Calculated properties

formula, space group, case, theory, remark, ΔE_sub [eV]
Ba5Co5O14, "P-3m1, trigonal", "La substituting for Ba (6-fold site), substituted fraction x = 1/5", r²SCAN, -, -2.12
CuPN2, I-42d, "Bi substituting for Cu, 1 in 8", SevenNet-l3i5 (machine-learned potential), -, 3.36
HfNiGa, "P-62m, hexagonal", "Zn substituting for Ga, substituted fraction x = 1/9", HSE06, doubtful: it includes the strain energy of another functional's geometry, 0.72
C15 TaV2, -, "Au substituting for vanadium, substituted fraction x = 1/16", PET-OMat-S (machine-learned potential), -, -0.04